Calculated properties

We ran HSE12 on Al4P2AsSb (space group Amm2, orthorhombic) (under biaxial strain of -1.5% in the (001) plane) and found that its calculated band gap is 1.06 eV.
We ran HSE06 on Ca4SeSF4 (space group Cmmm, orthorhombic) and found that its calculated band gap is 4.03 eV.
We ran RS-DDH on wurtzite MgSe (under biaxial strain of +1.2% in the (10-10) plane) and found that its calculated band gap is 4.03 eV. Measurements on unstrained MgSe (zincblende, F-43m) find a band gap of 4.0 eV.
When 2H-CuGaO2 is calculated with WC, the calculated band gap is 0.89 eV. Measurements on CuGaO2 (phase not stated) find an optical gap of 3.6 eV (direct absorption edge, at F and L points).
When rhombohedral Al4C3 (space group R-3m, rhombohedral) (-1.2% uniaxial deformation along [11-20]) is calculated with HSE06, the calculated band gap is 2.07 eV. As measured, unstrained Al4C3 (R-3m) has a band gap of 3.0 eV (approximate value).
When SrIrZn2 (space group R3m, rhombohedral) (under biaxial strain of -3% in the (0001) plane) is calculated with PBEsol, the calculated band gap is 0.00 eV.
We ran HSE06 on ordered Ba0.25Ca0.75Se (space group Cmmm, orthorhombic) (at the lattice parameters of BaCa3S4) and found that its calculated band gap is 2.53 eV.
When InBiCl6 (space group P312) is calculated with BEEF-vdW, the calculated band gap is 3.23 eV.